First-principles data

Within r2SCAN+rVV10, hexagonal NpHBr2 (P6_3/mmc, no. 194) is found to have a quadrupole coupling size (Br) of 28.9 MHz and a highest NQR line (Br) of 14.5 MHz. tetragonal Zn4GaAl4 (I4/mmm, no. 139) was studied in r2SCAN meta-GGA, where its quadrupole coupling size (Ga) equals 9.72 MHz, its highest NQR line (Ga) equals 4.86 MHz, its field gradient Vzz (Al) equals -0.43 ×10²¹ V/m², its field gradient's asymmetry (Al) equals 0.14, its quadrupole coupling size (Al) equals 1.51 MHz and its highest NQR line (Al) equals 0.452 MHz. Within r2SCAN meta-GGA, tetragonal MgZrPt4Zn2 (P4/mmm, no. 123) is found to have a quadrupole coupling size (Zr) of 7.74 MHz and a highest NQR line (Zr) of 2.32 MHz. hexagonal Hf2Mn3Ga (P6_3/mmc, no. 194) was studied in r2SCAN meta-GGA, where its quadrupole coupling size (Mn) equals 27.4 MHz, its highest NQR line (Mn) equals 8.09 MHz, its field gradient Vzz (Ga) equals -2.72 ×10²¹ V/m², its field gradient's asymmetry (Ga) equals 0.22, its quadrupole coupling size (Ga) equals 11.3 MHz and its highest NQR line (Ga) equals 5.67 MHz. orthorhombic CsLaZnSe3 (Cmcm, no. 63) was studied in r2SCAN+rVV10, where its quadrupole coupling size (La) equals 26.7 MHz, its highest NQR line (La) equals 5.71 MHz, its field gradient Vzz (Zn) equals -4.67 ×10²¹ V/m², its field gradient's asymmetry (Zn) equals 0.12, its quadrupole coupling size (Zn) equals 13.8 MHz and its highest NQR line (Zn) equals 4.12 MHz. tetragonal BaAu4Sb4 (P4_2/n, no. 86) was studied in r2SCAN+rVV10, where its quadrupole coupling size (Sb) equals 394 MHz and its highest NQR line (Sb) equals 112 MHz. hexagonal ordered Ba0.5Sr0.5NiO3 (P-6m2, no. 187) was studied in r2SCAN+U, where its quadrupole coupling size (Sr) equals 51.0 MHz, its highest NQR line (Sr) equals 8.50 MHz, its field gradient Vzz (Ni) equals 1.46 ×10²¹ V/m², its field gradient's asymmetry (Ni) equals 0.00, its quadrupole coupling size (Ni) equals 5.70 MHz and its highest NQR line (Ni) equals 2.85 MHz. monoclinic Ga2TeSeS (Cc, no. 9) was studied in r2SCAN+rVV10, where its quadrupole coupling size (S) equals 17.9 MHz and its highest NQR line (S) equals 9.06 MHz. Within r2SCAN meta-GGA, orthorhombic CuScSnS3 (Pnma, no. 62) is found to have a quadrupole coupling size (Sc) of 5.94 MHz, a highest NQR line (Sc) of 1.24 MHz, a field gradient Vzz (Sn) of 0.90 ×10²¹ V/m² and a field gradient's asymmetry (Sn) of 0.82. Within r2SCAN meta-GGA, tetragonal LaMgCoGa2 (P4/mmm, no. 123) is found to have a quadrupole coupling size (Mg) of 14.0 MHz, a highest NQR line (Mg) of 4.21 MHz, a field gradient Vzz (Co) of -2.15 ×10²¹ V/m², a field gradient's asymmetry (Co) of 0.00, a quadrupole coupling size (Co) of 21.8 MHz and a highest NQR line (Co) of 4.67 MHz. Within r2SCAN meta-GGA, monoclinic TiPd8Cu2 (C2/m, no. 12) is found to have a quadrupole coupling size (Cu) of 3.48 MHz and a highest NQR line (Cu) of 1.81 MHz. Within r2SCAN meta-GGA, orthorhombic MgPdZn2 (Pmmn, no. 59) is found to have a quadrupole coupling size (Pd) of 47.3 MHz, a highest NQR line (Pd) of 13.1 MHz, a field gradient Vzz (Zn) of -1.81 ×10²¹ V/m², a field gradient's asymmetry (Zn) of 0.98, a quadrupole coupling size (Zn) of 5.33 MHz and a highest NQR line (Zn) of 1.41 MHz. hexagonal Zn3Ga3Al (P6_3/m, no. 176) was studied in r2SCAN meta-GGA, where its quadrupole coupling size (Ga) equals 5.21 MHz, its highest NQR line (Ga) equals 2.67 MHz, its field gradient Vzz (Al) equals 0.65 ×10²¹ V/m², its field gradient's asymmetry (Al) equals 0.00, its quadrupole coupling size (Al) equals 2.29 MHz and its highest NQR line (Al) equals 0.687 MHz. Within r2SCAN+rVV10, tetragonal ordered TlI0.8Cl0.2 (I4, no. 79) is found to have a quadrupole coupling size (Cl) of 0.642 MHz and a highest NQR line (Cl) of 0.321 MHz. Within r2SCAN meta-GGA, orthorhombic CaLa2N2 (Immm, no. 71) is found to have a quadrupole coupling size (La) of 54.5 MHz, a highest NQR line (La) of 11.5 MHz, a field gradient Vzz (N) of -0.81 ×10²¹ V/m², a field gradient's asymmetry (N) of 0.73, a quadrupole coupling size (N) of 0.400 MHz and a highest NQR line (N) of 0.373 MHz. CaMg2Pd9 (P4/mmm) was studied in r2SCAN meta-GGA, where its quadrupole coupling size (Mg) equals 0.346 MHz and its highest NQR line (Mg) equals 0.104 MHz.